First-principles data

Compound, Case, Theory, Remark, Result
amorphous SiC:H with a hydrogen content of 42 at.% (simulation cell Si40C44H60), "one Ne atom, at the transition state in the bottleneck of one simulation cell, centered 1.37 Å from the nearest atom of the unperturbed glass, shortest contact Ne···H 2.03 Å", r2SCAN+rVV10, the glass is a bond-switching model, highest harmonic frequency of the guest (host atoms fixed) 230 cm^-1; 2nd highest guest harmonic frequency in the frozen-host approximation 150 cm^-1
SiO2 in a low-density amorphous state, "one CH4 molecule, TS geometry at one supercell's bottleneck, ringed by 10 Si and 10 O atoms and centred 2.07 Å from the nearest atom of the empty host, with a closest H–O contact of 2.31 Å", r2SCAN+rVV10, the glass is a bond-switching model, highest harmonic frequency of the guest (host atoms fixed) 3230 cm^-1; 2nd highest guest harmonic frequency in the frozen-host approximation 3170 cm^-1; 3rd highest guest harmonic frequency in the frozen-host approximation 3150 cm^-1; 4th highest harmonic normal-mode frequency of the gas species with the glass network fixed 3040 cm^-1; 5th highest harmonic normal-mode frequency of the gas species with the glass network fixed 1570 cm^-1; 6th highest harmonic normal-mode frequency of the gas species with the glass network fixed 1550 cm^-1
amorphous hydrogenated silicon carbonitride (a-SiCN:H) containing 39 at.% hydrogen (Si36N22C28H54 model), "one HF molecule, at rest in the lowest-energy site of one cell, centered 2.23 Å from the nearest atom of the pristine glass, shortest contact H–N 1.54 Å", r2SCAN+rVV10, "the glass is a bond-switching model; for the intact gas, which may also react with the glass", highest harmonic frequency of the guest (host atoms fixed) 2410 cm^-1; 2nd highest guest harmonic frequency in the frozen-host approximation 1070 cm^-1; 3rd highest guest harmonic frequency in the frozen-host approximation 1030 cm^-1; 4th highest harmonic normal-mode frequency of the gas species with the glass network fixed 240 cm^-1; 5th highest harmonic normal-mode frequency of the gas species with the glass network fixed 100 cm^-1; 6th highest harmonic normal-mode frequency of the gas species with the glass network fixed 90 cm^-1
organosilicate glass (SiCOH) with two methyl groups to three Si (modelled as Si27C18O45H54), "one CH4 molecule, at one cell's lowest site, centred 2.68 Å from the nearest atom of the undisturbed glass, closest contact H to H 2.36 Å, at rest", r2SCAN+rVV10, the glass is a bond-switching model, highest harmonic frequency of the guest (host atoms fixed) 3160 cm^-1; 2nd highest guest harmonic frequency in the frozen-host approximation 3150 cm^-1; 3rd highest guest harmonic frequency in the frozen-host approximation 3140 cm^-1; 4th highest harmonic normal-mode frequency of the gas species with the glass network fixed 3020 cm^-1; 5th highest harmonic normal-mode frequency of the gas species with the glass network fixed 1540 cm^-1; 6th highest harmonic normal-mode frequency of the gas species with the glass network fixed 1540 cm^-1
"a-SiOC (9 at.% C, H-free, Si42C10O64 supercell)", "one NO molecule, TS geometry at one supercell's bottleneck, ringed by 9 Si and 9 O atoms and centred 2.42 Å from the nearest atom of the empty host, with a closest N–O contact of 2.52 Å", r2SCAN+rVV10, the glass is a bond-switching model; the search can miss sites where the gas takes an electron or reacts, highest harmonic frequency of the guest (host atoms fixed) 1980 cm^-1; 2nd highest guest harmonic frequency in the frozen-host approximation 210 cm^-1; 3rd highest guest harmonic frequency in the frozen-host approximation 170 cm^-1; 4th highest harmonic normal-mode frequency of the gas species with the glass network fixed 160 cm^-1; 5th highest harmonic normal-mode frequency of the gas species with the glass network fixed 120 cm^-1
organosilicate glass (SiCOH) with one methyl group to three Si (modelled as Si30C10O55H30), "one N2 molecule, at one cell's bottleneck, centred 2.17 Å from the nearest atom of the undisturbed glass, closest contact N to H 2.44 Å, at the transition state", r2SCAN+rVV10, the glass is a bond-switching model; what the saddle joins is unconfirmed; the barrier is only a lower bound for its path, highest harmonic frequency of the guest (host atoms fixed) 2490 cm^-1; 2nd highest guest harmonic frequency in the frozen-host approximation 230 cm^-1; 3rd highest guest harmonic frequency in the frozen-host approximation 200 cm^-1; 4th highest harmonic normal-mode frequency of the gas species with the glass network fixed 160 cm^-1; 5th highest harmonic normal-mode frequency of the gas species with the glass network fixed 150 cm^-1
glassy phosphosilicate network of composition Si32P4O74 with 0.125 P atoms per Si, "one Kr atom, transition state for passage through the bottleneck of one cell (ring of 11 Si, 1 P and 12 O), centred 2.07 Å from the nearest atom of the undeformed glass, tightest contact Kr to O at 2.65 Å", r2SCAN+rVV10, the glass is a bond-switching model, highest harmonic frequency of the guest (host atoms fixed) 170 cm^-1; 2nd highest guest harmonic frequency in the frozen-host approximation 90 cm^-1
"a-SiN:H ([H] = 20 at.%, cell composition Si44N62H26)", "one Xe atom, at rest in the lowest-energy site of one cell, centered 2.87 Å from the nearest atom of the pristine glass, shortest contact Xe–H 2.88 Å", r2SCAN+rVV10, the glass is a bond-switching model, highest harmonic frequency of the guest (host atoms fixed) 50 cm^-1; 2nd highest guest harmonic frequency in the frozen-host approximation 30 cm^-1; 3rd highest guest harmonic frequency in the frozen-host approximation 20 cm^-1
Al2O3 in non-crystalline form, "one H2 molecule, one cell's bottleneck, TS, ring atoms: 6 Al + 6 O, center to nearest atom of undisturbed glass: 1.62 Å, shortest contact: H–Al 1.91 Å", r2SCAN+rVV10, a learned potential made the glass, highest harmonic frequency of the guest (host atoms fixed) 4380 cm^-1; 2nd highest guest harmonic frequency in the frozen-host approximation 1350 cm^-1; 3rd highest guest harmonic frequency in the frozen-host approximation 920 cm^-1; 4th highest harmonic normal-mode frequency of the gas species with the glass network fixed 830 cm^-1; 5th highest harmonic normal-mode frequency of the gas species with the glass network fixed 670 cm^-1
amorphous hydrogenated silicon carbonitride (a-SiCN:H) containing 21 at.% hydrogen (Si46N32C26H28 model), "one H2 molecule, transition-state geometry, bottleneck of one supercell, Si8C4N4 ring, centered 1.62 Å from the nearest atom of the pristine host, shortest guest–host distance 1.57 Å for H···H", r2SCAN+rVV10, "the glass is a bond-switching model; for the intact gas, which may also react with the glass", highest harmonic frequency of the guest (host atoms fixed) 4200 cm^-1; 2nd highest guest harmonic frequency in the frozen-host approximation 780 cm^-1; 3rd highest guest harmonic frequency in the frozen-host approximation 620 cm^-1; 4th highest harmonic normal-mode frequency of the gas species with the glass network fixed 540 cm^-1; 5th highest harmonic normal-mode frequency of the gas species with the glass network fixed 270 cm^-1
low-k organosilicate glass (SiCOH) with a 1:1 CH3:Si ratio (Si22C22O33H66 supercell), "one He atom, at the transition state in the bottleneck of one simulation cell, centered 1.73 Å from the nearest atom of the unperturbed glass, shortest contact He···H 2.23 Å", r2SCAN+rVV10, the glass is a bond-switching model, highest harmonic frequency of the guest (host atoms fixed) 250 cm^-1; 2nd highest guest harmonic frequency in the frozen-host approximation 100 cm^-1
amorphous SiO2 with one OH group per six Si atoms (Si36O75H6 model), "one Ne atom, at rest in the lowest-energy site of one cell, centered 3.27 Å from the nearest atom of the pristine glass, shortest contact Ne–O 3.27 Å", r2SCAN+rVV10, the glass is a bond-switching model, highest harmonic frequency of the guest (host atoms fixed) 50 cm^-1
amorphous hydrogenated carbon (a-C:H) containing 36 at.% hydrogen (C96H54 model), "one H2 molecule, most favorable site in one cell, center to nearest glass atom 2.58 Å before insertion, shortest contact after insertion 2.43 Å for H–H, no thermal motion", r2SCAN+rVV10, the glass is a bond-switching model, highest harmonic frequency of the guest (host atoms fixed) 4300 cm^-1; 2nd highest guest harmonic frequency in the frozen-host approximation 270 cm^-1; 3rd highest guest harmonic frequency in the frozen-host approximation 220 cm^-1; 4th highest harmonic normal-mode frequency of the gas species with the glass network fixed 200 cm^-1; 5th highest harmonic normal-mode frequency of the gas species with the glass network fixed 150 cm^-1
BPSG with an atomic ratio B:P:Si = 3:2:14 (modeled as Si28B6P4O75), "one triplet O2 molecule, at one cell's bottleneck, in a ring of 5 Si, 1 B, 1 P and 7 O atoms, centred 1.99 Å from the nearest atom of the undisturbed glass, closest contact O to O 2.50 Å, at the transition state", r2SCAN+rVV10, the glass is a bond-switching model; the search can miss sites where the gas takes an electron or reacts, highest harmonic frequency of the guest (host atoms fixed) 1620 cm^-1; 2nd highest guest harmonic frequency in the frozen-host approximation 250 cm^-1; 3rd highest guest harmonic frequency in the frozen-host approximation 240 cm^-1; 4th highest harmonic normal-mode frequency of the gas species with the glass network fixed 190 cm^-1; 5th highest harmonic normal-mode frequency of the gas species with the glass network fixed 110 cm^-1
Si4O5N2 in non-crystalline form, "one CH4 molecule, at one cell's bottleneck, in a ring of 9 Si, 2 N and 7 O atoms, centred 1.94 Å from the nearest atom of the undisturbed glass, closest contact H to N 2.05 Å, at the transition state", r2SCAN+rVV10, a learned potential made the glass, highest harmonic frequency of the guest (host atoms fixed) 3290 cm^-1; 2nd highest guest harmonic frequency in the frozen-host approximation 3210 cm^-1; 3rd highest guest harmonic frequency in the frozen-host approximation 3190 cm^-1; 4th highest harmonic normal-mode frequency of the gas species with the glass network fixed 3070 cm^-1; 5th highest harmonic normal-mode frequency of the gas species with the glass network fixed 1600 cm^-1; 6th highest harmonic normal-mode frequency of the gas species with the glass network fixed 1570 cm^-1